We ran transition-state theory on r2SCAN+rVV10 on the reaction (O)2Si(SiCl3)Cl* + H2O → (O)2Si(SiCl3)(OH)* + HCl (co-reactant's ligand exchange; following O-H* + Si2Cl6 → O-Si(SiCl3)Cl2* + HCl and then O-H* + O-Si(SiCl3)Cl2* → (O)2Si(SiCl3)Cl* + HCl; the grafted Si is bonded to two O of the surface; SiCl3 = trichlorosilyl) on non-crystalline SiO2 bearing 4.1 surface OH groups per nm² (periodic cell with a 1.45 nm² cross section) (remark: this method missed its lab check on barriers; a higher saddle may lie on the way; one patch of a glass that a learned potential made) and found that its log10(k/s⁻¹) from the adsorbed state at 300 °C is 5.4 and its log10(k/s⁻¹) from the adsorbed state at 400 °C is 6.2.
When the reaction NH2* → NH* + H* (decomposition of an adsorbed fragment; the group's H moves to a surface Si atom that is two bonds from its site, and its N atom bonds to a surface Si atom that is bonded to its site) at the two atoms of one dimer (Si-NH2 and Si-H) on otherwise uncovered silicon (001) surface with 2×1 periodicity (2.36 nm² slab cell) is calculated with transition-state theory on HSE06-D3(BJ)//r2SCAN+rVV10 (remark: r2SCAN+rVV10 missed its lab check on barriers; a spin crossing wasn't calculated; its electronic state is in doubt), the lg(k/s⁻¹) at 400 °C is -3.8, the lg(k/s⁻¹) at 600 °C is 0.0, the lg(k/s⁻¹) at 800 °C is 2.4 and the lg(k/s⁻¹) at 1000 °C is 4.0.
We ran transition-state theory on rev-vdW-DF2//r2SCAN+rVV10 on the reaction O-H* + B(OEt)3 → O-B(OEt)2* + EtOH (first ligand exchange) on hydroxylated α-Al2O3(0001), with 15.3 bridging OH per nm² (1.37 nm² cell) (remark: r2SCAN+rVV10 missed its lab check on barriers; the products lie above the transition state) and found that its log10(k/s⁻¹) from the adsorbed state at 100 °C is 8.5, its log10(k/s⁻¹) from the adsorbed state at 200 °C is 9.4, its log10(k/s⁻¹) from the adsorbed state at 300 °C is 10.0 and its log10(k/s⁻¹) from the adsorbed state at 400 °C is 10.4.
When the reaction SnCl2(g) → SnCl2* (addition to dangling bonds; the Sn atom bridges the two sites) at the two atoms of one dimer (bare Ge and bare Ge) on 2×1-reconstructed Ge(001), otherwise H-terminated (2.56 nm² slab cell) is calculated with transition-state theory on r2SCAN+rVV10 (remark: this method missed its lab check on barriers; a barrierless path may exist; a lower path may exist), the log10(k/s⁻¹) from the adsorbed state at 300 °C is 4.9, the log10(k/s⁻¹) from the adsorbed state at 400 °C is 6.1 and the log10(k/s⁻¹) from the adsorbed state at 500 °C is 7.0.